First-principles data

| formula | symmetry | system | functional | remark | isotropic HFCC of ²⁹Si [MHz] | axial component b of the ²⁹Si hyperfine tensor (A∥ = a + 2b) [MHz] |
|---|---|---|---|---|---|---|
| diamond cubic Si | Fd-3m | Se on Si's site, charge +1, spin 1/2, about Td symmetry, nucleus: Si with 4 Si at 2.36 Å, 5.83 Å from the atom with the most spin, mean of 12 alike | PBEsol on HSE06 geometries | the isotropic part lacks core polarization | -13.9 | -0.37 |